crystal & space group & case & theory & remark & result \\
\hline
LaSb3O9 & P21/m & - & r2SCAN & - & net spin moment 0.00 μ_B/atom \\
tetragonal Sr2CoVAsO3 & P4/nmm & - & r2SCAN & - & theoretical bandgap energy 0.00 eV \\
orthorhombic BaV2O5(SeO3) & Pnma & - & a fit to the RPA's screening (on r²SCAN's bands) & - & inverse screening length 1.33 Å⁻¹ \\
monoclinic ZrTi11O24 & Cm & - & HSE06 & - & theoretical bandgap energy 4.44 eV \\
Li4HgCdSn2S8 & P1 & (010) surface & HSE06, as a correction to r²SCAN+rVV10 & - & ionisation energy (IE) of the most stable crystal face calculated with HSE06 6.83 eV; electron affinity χ calculated with HSE06 3.84 eV \\
orthorhombic PbY2WO7 & Cmcm & - & r2SCAN & - & ΔEf -2.87 eV/atom \\
Hf6Zr2Si7S3 & Cmcm & - & r2SCAN & - & incompressibility 137 GPa \\
monoclinic ScZr4N & C2/c & no spin & r2SCAN & - & mass density 5.76 g/cm³; E_coh 5.92 eV/atom; density of states at the Fermi level 0.953 per eV per atom \\
orthorhombic ZrSi2(0 2 1) surface & Cmcm & - & PET-MAD, on structures that it relaxed and DFT didn't & on (021), next to Si and Zr & MLIP activation barrier Ea for N2 dissociation from the gas phase at MLIP-optimized geometries 0.92 eV; activation energy for N2* dissociation (ML potential energies and geometries) 1.06 eV; N2 dissociation TS energy from a machine-learning potential on structures it optimized 0.92 eV; N2 dissociation final-state energy EFS (adjacent fragments, ML potential energies and geometries) -1.60 eV \\
HoRh2P2 & I4/mmm & - & r2SCAN & 4f moments left out & net spin moment 0.00 μ_B/atom \\
monoclinic Sc2Ga4O9 & C2/m & - & HSE06 & - & electron Fermi-surface complexity factor calculated with the HSE06 hybrid functional 1.1; HSE06 conduction-band effective mass in the light-mass direction 0.34 mₑ; HSE06 electron effective mass along the heaviest direction 1.45 mₑ; minimum vertical separation between the two lowest conduction bands near the CBM (HSE06) 1.02 eV; assured electron complexity factor (HSE06) 1.1; assured electron density-of-states effective mass (HSE06) 0.50 mₑ \\
tetragonal LaCo3Ga4(1 0 0) surface & P4/mmm & - & r2SCAN & - & surface energy σ 1.30 J m⁻² \\